r2SCAN+rVV10 gives the etch step (*Ge)2(*GeH)Si(OH) + H2O(g) + H2O(g) → (*Ge)2Si(OH)2 + *GeH2 + H2O(g) (H2O breaking the Si-Ge dimer bond, with a second H2O as the proton's relay) on Si0.5Ge0.5(100), with OH on each dimer's Si and H on its Ge, on alternate sides of the row (at the Si that starts bonded to O at 1.66, Ge at 2.39, Ge at 2.39 and Ge at 2.46 Å, whose 2.46 Å bond breaks, 1.22 nm² cell) (remark: one random arrangement of the alloy) a transition-state shift in the cell's outward dipole moment, referenced to the surface before the step of 0.21 e Å, a partial atomic charge (Hirshfeld) of the reacting Ge in the transition structure of -0.09 e, a partial atomic charge (Hirshfeld) of the reacting Si in the transition structure of 0.28 e and a Δμ per cell along the outward normal (final minus initial surface, any gaseous product removed) of -0.16 e Å.
r2SCAN+rVV10 gives the etch step (*O)SiF3 + F2(g) → *OF + SiF4(g) (F2 breaking the last Si-O back bond; once the site has reacted with 1 HF) on OH-terminated α-quartz SiO2(0001) (geminal silanols, 9.7 OH/nm²) (1.44 nm² surface cell) a Δμ per cell along the outward normal (final minus initial surface, any gaseous product removed) of 0.04 e Å.
r2SCAN+rVV10 predicts that the etch step (*Ge)2GeF2 + H2O(g) → (*Ge)GeF2(OH) + *GeH (H2O breaking the Ge-Ge back bond; once the site has reacted with 1 F2) on (2×1) Ge(100) with one fluorine atom chemisorbed on each atom of the surface dimers (1.28 nm² surface cell) has a transition-state shift in the cell's outward dipole moment, referenced to the surface before the step of 0.14 e Å, a partial atomic charge (Hirshfeld) of the reacting O in the transition structure of -0.19 e, a partial atomic charge (Hirshfeld) of the reacting H in the transition structure of 0.02 e and a Δμz per cell (surface with adsorbed products − initial surface, z pointing out of the surface) of 0.07 e Å.
r2SCAN+rVV10 predicts that the etch step (*Si)2(*SiI)SiI + Cl2(g) → (*Si)2SiICl + *SiICl (Cl2 breaking the Si-Si dimer bond) on Si(100)-(2×1), with one I on each dimer atom (1.18 nm² cell) (remark: includes the strain of a crowded layer) has a Δμz per cell (surface with adsorbed products − initial surface, z pointing out of the surface) of 0.02 e Å.